| Formula | Symmetry | Case | Functional | Remark | Result |
|---|---|---|---|---|---|
| In–As bond cleavage in In(OH)2(H2O)-AsH2 (a cluster model of InAs) by OH⁻ in aqueous solution | - | hydrolysis in 1 M etchant with 2 extra explicit solvent waters | LC-ωPBE-D3(BJ)/SMD//B3LYP-D4 | this method missed its lab check; the change with temperature is unreliable; the metal has fewer neighbors than in many solids, so may react far more easily than its film; the metal may hold too few waters; ωB97M-V's barriers on metals are below measured ones | base-10 logarithm of the per-bond Eyring rate in s⁻¹ at 80 °C and an etchant concentration of 1 mol L⁻¹ -3.3 |
| tantalum carbide | Fm-3m | free-standing 0.39 nm thick (111) film, 3 atomic planes, both outermost planes Ta, [10-1] transport at 300 K | r²SCAN | not checked against measurements | ballistic-limit G/W 3.19 G₀/nm; ballistic electrical conductance divided by cross-section area 0.639 ×10¹⁵ S/m²; Sharvin conductance per unit area relative to the bulk value 0.595; electrical conductivity normalized to the bulk value for the same constant relaxation time 0.202 |
| HZO | Pc | Sr_Hf-Sc_Hf, polar orthorhombic phase, Hf and Zr in alternate (001) planes, charge 0, spin 1/2, about C1 symmetry, nucleus: Zr with 7 O at 2.02 to 2.32 Å, 2.12 Å from the atom with the most spin | HSE | a lower, rearranged state exists; the isotropic part is numerically unsure by about 3 MHz; the isotropic part lacks core polarization | smallest-magnitude principal value of the ⁹¹Zr hyperfine tensor 13.3 MHz; intermediate-magnitude principal value of the ⁹¹Zr hyperfine tensor 15.0 MHz; largest-magnitude principal value of the ⁹¹Zr hyperfine tensor 16.8 MHz |
| partially Cl-substituted Ge(100)-(2×1) with one OH and one H per dimer and all OH on the same side of the row, 1.6 OH nm⁻² exchanged for Cl | - | periodic surface cell, 1.28 nm² in area | r²SCAN+rVV10 | this method missed its lab check on level shifts | shift of the vacuum level from the unmodified surface, relative to the potential deep in the slab 0.59 eV |
| clean Ta(110) | - | C atom (bonded to H, 2 C and Hf, and to 3 Ta of the surface) of intact adsorbed HfCp(NMe2)3, 0.81 nm⁻² coverage | r²SCAN+rVV10 | partly dissociated, with a bond stretched by over 18% | bonded C–H distance 1.13 Å; shortest C-C bond distance 1.54 Å; longest C-C bond distance 1.55 Å; bonded C–Hf distance 2.50 Å; min. C-Ta bond length (to surface) 2.43 Å; C-Ta bond length to surface (max) 2.72 Å |
| silver at a Σ5 (001) twist grain boundary in face-centered cubic rhodium | - | 1.38 at/nm² of solute | r²SCAN | this method missed its lab check | impurity segregation energy at its preferred segregation site, relative to its preferred site in bulk rhodium (negative if bound) -0.71 eV |
| amorphous In-Ga-Zn oxide (In:Ga:Zn = 3:1:2) | - | O atom (bonded to 3 In and 1 Zn; 2.88 Å from the defect) at an O vacancy holding two H (charge +2; as one H on metal and a hydroxyl; the missing O was bonded to 4 In; nearest metals In at 2.1 Å, In at 2.3 Å, In at 2.3 Å, In at 2.6 Å and Ga at 3.5 Å) | r²SCAN | such values missed their lab check; a learned potential made the glass | ¹⁷O QCC (C_Q) 3.85 MHz; EFG tensor asymmetry 0.55 |
| the second transition state in the aqueous cleavage of the Si-N bond of Si(NH2)3-NH2 (a cluster model of silicon nitride) by acid hydrolysis with H3O⁺ | - | 4 further explicit waters, etchant at 1 mol/L, associative path; at this point: H transfer | B3LYP-D4/C-PCM | - | length of the Si–N bond to the leaving group 1.722 Å; imaginary frequency magnitude 575 cm^-1 |
| dititanium nitride | P4_2/mnm | Pd diffusing interstitially | PBEsol on r²SCAN geometries | not checked against measurements | activation energy for migration in the [001] direction 0.56 eV; migration barrier in all three dimensions 2.52 eV; highest saddle-point energy along the Pd diffusion path relative to bulk Pd 4.28 eV |
| otherwise clean GaAs(001)-β2(2×4) | - | reaction AsH2C(CH3)3(g) + Cl* → AsHC(CH3)3* + HCl(g) (exchange with a surface group; the molecule's H atom bonds to the surface group's Cl atom, and the rest of the molecule stays on the surface) at a surface Ga atom at the trench's edge, a neighbouring As bears H, 2.55 nm² cell | r²SCAN+rVV10 | not checked against measurements; a higher saddle may lie on the way; a lower path may exist; the barrier may be largely the molecule's release from another site | activation barrier relative to the adsorbed state 2.25 eV; energy of the transition state above the separated reactants 1.09 eV; energy barrier of the reverse surface reaction, from adsorbed products 1.36 eV |
| free-standing (010)-oriented film of polar orthorhombic HfO2 (Pmn21, 6 cation layers thick) | - | top and bottom surfaces each with 1 H2O added per 26 Å², Miller indices of the 3.4 × 5.1 × 3.8 Å cell | PBEsol on r²SCAN+rVV10 geometries | the same calculation in r2SCAN+rVV10 missed its lab check | surface energy γ (mean of both faces, relative to the crystal and free H2O at 0 K) 0.35 J/m²; E_ads per H2O on the clean slab (negative if exothermic) -1.040 eV |
| interstitial H near the monoclinic ZrO2(001)/amorphous SiO2 interface | - | distance to interface 2 = 6.8 Å, in a-SiO2, CN(O) = 1 at q = +1, CN(Si) = 1 at q = -1 | TASK | one site in one model; a metastable level in HSE06; the same calculation in HSE06 missed its lab check | height of the 0/-1 charge-state transition level above the valence band maximum of monoclinic ZrO2 3.39 eV |
| cubic zinc telluride | - | H_Te center, q = +1, off-site relaxation to a geometry resembling H_i + neighboring vacancy, w/o free-carrier scattering | PBEsol (partly with r²SCAN force constants) + T-matrix and Boltzmann transport | the same calculation in r2SCAN missed its lab check on dopants that give free carriers; the defect's scattering is probably a little low | kL (300 K, defect conc. 1e17 cm⁻³) 21.5 W/(m·K); κL at 300 K with 1 × 10¹⁸ defects/cm³ 20.7 W/(m·K); κph (T = 300 K, n_def = 1 × 10¹⁹ cm⁻³) 15.7 W/(m·K); κ_latt(300 K) at a defect concentration of 1×10²⁰ cm⁻³ 6.98 W/(m·K); lattice thermal conductivity (LTC) with 1 × 10^21 defects/cm^3 at T = 300 K 2.34 W/(m·K) |
| Ir(111) slab with a p(2×2) array of O adatoms in threefold fcc positions (¼ monolayer) | - | surface O atom (bonded to Ir, and to Si of the adsorbate; 0.8 Å above the adsorbate-free surface's top heavy atom) beside reacted SiMe2Cl2 (split into C2H6ClSi (on Ir and O) and Cl (on Ir)), 0.98 nm⁻² coverage | r²SCAN+rVV10 | other products may be lower | bonded O–Ir distance 2.01 Å; substrate–adsorbate bond distance d(O–Si) 1.60 Å |
| α-cristobalite SiO2(101) with 4.9 single silanols per nm² | - | band of the bend of OH bonded to Si (mixed with the Si-O stretch of OH bonded to Si; motion of the slab's own bonds; the higher in wavenumber of 2 such; one mode per cell) at the reacting site after the step Hf-O-H* + TiCl4 → Hf-O-TiCl3* + HCl (earlier: HfCl4 binds at O-H and loses Cl as HCl, then H2O replaces the grafted group's Cl with OH, releasing HCl (three times)), 1.6 nm² cell | GGA-PBEsol | such values missed their lab check in r2SCAN+rVV10; the product may have lower forms | ν̃_harm 959 cm^-1 |
| antimony at the coincidence-lattice interface of copper (111) with the nitrogen-terminated (111) face of TiN | - | solute on the most open Cu site, one per 0.66 nm², 4:3 cell match, 30° rotation, TiN strain -2.4% and -2.4% | r²SCAN | not checked against measurements; an idealized interface, with no sites tried inside the TiN | segregation energy relative to a substitutional site in bulk Cu (negative = favorable segregation) 0.16 eV |